Calculated properties

crystal	system	functional	energy of the slab's highest occupied state with respect to vacuum after reaction and desorption of any gaseous byproduct [eV]	energy of the slab's lowest unoccupied state relative to the vacuum level after reaction and removal of any gas-phase product [eV]	change in outward dipole moment per cell from the pre-reaction to the post-reaction surface (any gaseous product removed) [e Å]
hydroxylated α-cristobalite SiO$_2$(101) (single silanols, 4.9 OH/nm²)	reaction O-Al(OiPr)2* + H2O → O-Al(OH)(OiPr)* + iPrOH (co-reactant's ligand exchange; following O-H* + Al(OiPr)3 → O-Al(OiPr)2* + iPrOH; the grafted Al is bonded to one O and one OH of the surface), 1.63 nm² supercell	r2SCAN+rVV10	-7.20	-1.74	-0.39